When Ba3TiO5 [I4/mcm, #140] (at p = 8 GPa) is calculated with DFT (PBE), the change in volume is -9.195 %.
When Pb2ZnTe3 [I4/mmm] (at 2 GPa) is calculated with r2SCAN meta-GGA, the change in volume is -4.614 %.
We ran DFT (PBEsol) on paraelectric lithium niobate [R-3c, #167] (at p = 12 GPa) and found that its change in volume is -6.441 %.
We ran DFT (PBE) on MnNbP2 [P-3m1, #164] (at p = 4.5 GPa) and found that its change in volume is -2.839 %.
We ran r2SCAN meta-GGA on Co4NiGe [P-6m2, #187] (at p = 5 GPa) and found that its change in volume is -2.439 %.
When LiZnB2 [P-6m2, #187] (at p = 6 GPa) is calculated with DFT (PBE), the change in volume is -5.388 %.
We ran DFT (PBEsol) on CrFe4B2Si [I4/mcm, #140] (at p = 2.5 GPa) and found that its change in volume is -1.088 %.
When Ga3AlN2As2 [P3m1, #156] (at p = 10 GPa) is calculated with DFT (PBE), the change in volume is -9.069 %.
When Te2MoO9 [P-3m1] (at 5 GPa) is calculated with DFT (PBE), the change in volume is -2.526 %.
When AuCuGa2O4 [P-6m2, #187] (at p = 9 GPa) is calculated with DFT (PBEsol), the change in volume is -4.789 %.
When In2Ga2AlP5 [R3m] (at 1.5 GPa) is calculated with DFT (PBE), the change in volume is -2.057 %.
When NaAuC2N2 [R-3, #148] (at p = 10 GPa) is calculated with r2SCAN meta-GGA, the change in volume is -20.95 %.
When ordered Ga0.5Al0.5P [P-4m2, #115] (at p = 4.5 GPa) is calculated with r2SCAN meta-GGA, the change in volume is -4.477 %.
We ran rev-vdW-DF2 on Co2PCl [R3m, #160] (at p = 1 GPa) and found that its change in volume is -2.404 %.
When Zr8Mo4CN3 [P-3m1, #164] (at p = 8 GPa) is calculated with r2SCAN meta-GGA, the change in volume is -4.266 %.
When Pb2HgSn2Te5 [P4mm, #99] (at p = 2 GPa) is calculated with r2SCAN meta-GGA, the change in volume is -4.092 %.
We ran DFT (PBE) on La2CoNi [R3m, #160] (at p = 4 GPa) and found that its change in volume is -10.13 %.
We ran DFT (PBEsol) on YbPd2Pb2 [I4/mmm, #139] (at p = 1.5 GPa) and found that its change in volume is -1.946 %.
We ran r2SCAN meta-GGA on WCu5 [P6_322, #182] (at p = 9 GPa) and found that its change in volume is -4.215 %.
We ran PBE+D3(BJ) on Sn2SSe2Te [P3m1, #156] (at p = 4 GPa) and found that its change in volume is -8.468 %.
When Sr2BiTaO6 [P4/mmm, #123] (at p = 3 GPa) is calculated with DFT (PBE), the change in volume is -2.495 %.
We ran DFT (PBEsol) on KLiBi2O6 [R32] (at 3 GPa) and found that its change in volume is -2.802 %.
When TlReS4 [I4_1/amd, #141] (at p = 3 GPa) is calculated with DFT (PBE), the change in volume is -13.15 %.
We ran DFT (PBEsol) on rhombohedral BiFeO3 [R3c] (at 5 GPa) and found that its change in volume is -4.043 %.